{"compound": "GeSi4Cl2", "space_group": "P-3m1", "method": "r2SCAN+D4", "shear modulus G [GPa]": 22, "Young's modulus (Y) [GPa]": 55}
{"compound": "VBr3", "space_group": "Fddd, No. 70", "method": "r2SCAN+rVV10", "formation energy [eV/atom]": -1.2, "experiment": "VBr3 (BiI3 type, R-3): formation enthalpy = -447 kJ/mol"}
{"compound": "Zn7Mo15TcO56P", "space_group": "P1, No. 1", "method": "r2SCAN", "atomic volume [Å³ per atom]": 18}
{"compound": "CdAsSe2Br", "space_group": "C2/m, No. 12", "method": "HSE06", "computed E_g (direct) [eV]": 1.47, "computed band gap with SOC [eV]": 1.43}
{"compound": "Zn2Ta3N2", "space_group": "P6_3/mmc, No. 194", "method": "r2SCAN", "theoretical density [g/cm3]": 12.71, "E_compound − E_competing phases [meV/atom]": 194, "cohesive energy per atom [eV/atom]": 5.86, "electronic density of states at the Fermi level N(E_F) [per eV per atom]": 0.44}
{"compound": "wurtz-stannite SnCdLi2S4", "system": "Ag incorporated on the Cd sublattice", "method": "the study of a defect (r2SCAN, against HSE06's band edges, with one trapped carrier's self-interaction removed)", "formation energy of the defect with the Fermi level at mid-gap, under growth conditions that favour it [eV]": 0.42}
{"compound": "Li4Rb2O3", "space_group": "I4/mmm, No. 139", "method": "optB86b-vdW", "atomic volume [Å³ per atom]": 13}
{"compound": "KGeBr3", "space_group": "Pnma", "method": "HSE06", "formation energy [eV/atom]": -1.1}
{"compound": "PdNi2Ba3O9", "space_group": "P6_3/mmc, No. 194", "method": "r2SCAN+U", "magnetic moment per atom [μB per atom]": 0.0}
{"compound": "Ca2HfO4", "space_group": "P-62m", "method": "r2SCAN", "atomic volume [Å³ per atom]": 13}
{"compound": "RhAsSe", "space_group": "R3", "method": "HSE06", "computed bandgap [eV]": 1.1}
{"compound": "InKS2", "space_group": "I4/mcm, No. 140", "system": "(1 1 0) slab, against: water", "method": "r2SCAN+rVV10", "remark": "about 2.7 eV more on a face of like energy", "VBM depth below vacuum (semi-local functional) [eV]": 3.83, "electron affinity χ from a semilocal functional [eV]": 1.01}
{"compound": "Y3Ir", "space_group": "Pnma", "method": "r2SCAN", "formation energy [eV/atom]": -0.6}
{"compound": "Pb8PtO8", "space_group": "P-4m2", "method": "r2SCAN+rVV10", "magnetic moment per atom [μB per atom]": 0.0}
{"compound": "TcSn4Ti14CeO40", "space_group": "P-1, No. 2", "method": "r2SCAN", "theoretical density [g/cm3]": 5.06, "E_compound − E_competing phases [meV/atom]": 50, "cohesive energy per atom [eV/atom]": 6.30}
{"compound": "Zn2TiSnN4", "space_group": "Pmn21", "method": "r2SCAN", "magnetic moment per atom [μB per atom]": 0.0}
{"compound": "ZrIr", "space_group": "Pnma", "method": "PBEsol", "electron-phonon resistivity at 300 K along the direction of highest conductivity [μΩ cm]": 35.42, "ratio of the largest to the smallest principal resistivity": 1.14, "phonon-limited electrical resistivity at 77 K from the Ziman formula [μΩ cm]": 6.86, "relative temperature coefficient of the electron-phonon resistivity, d(ln ρ)/dT, at 300 K [% per K]": 0.352, "Drude relaxation time at 300 K [fs]": 10.6, "ħω_p (PBEsol) [eV]": 3.52}
{"compound": "Au2Rh2Ti3", "space_group": "I4/mmm, No. 139", "method": "r2SCAN", "shear modulus G [GPa]": 55, "Young's modulus (Y) [GPa]": 150}
{"compound": "SrNa2TeI2", "space_group": "P4/nmm, No. 129", "method": "r2SCAN+rVV10", "computed bandgap [eV]": 2.2}
{"compound": "ordered Hf0.5Ti1.5S3", "space_group": "R-3, No. 148", "system": "(10-11) slab", "method": "r2SCAN+rVV10", "specific surface energy [J/m²]": 1.0}
{"compound": "Sc3TlS5", "space_group": "Pnma, No. 62", "method": "r2SCAN+rVV10", "bulk modulus B [GPa]": 47}
{"compound": "Cd6ZnS7HCl", "space_group": "Pmn2_1, No. 31", "method": "HSE06", "computed bandgap [eV]": 2.4}
{"compound": "NiPd2Hg2Al2", "space_group": "Cmmm", "method": "r2SCAN", "formation energy [eV/atom]": -0.5}
{"compound": "Bi4GeTe4", "space_group": "P-3m1, No. 164", "system": "(10-13) slab", "method": "r2SCAN+D4", "specific surface energy [J/m²]": 0.4}